First-principles data

| crystal | space group | case | functional | remark | result |
|---|---|---|---|---|---|
| cubic ErZrCo2 | Fm-3m | (110)-plane biaxial strain: +1.5% | HISS | - | magnetic moment per atom 1.08 Bohr magnetons per atom |
| tetragonal MgCuP | P4/nmm | - | HSE06 | without LO-TO splitting | maximum zone-center phonon frequency (no LO-TO splitting) 343 1/cm |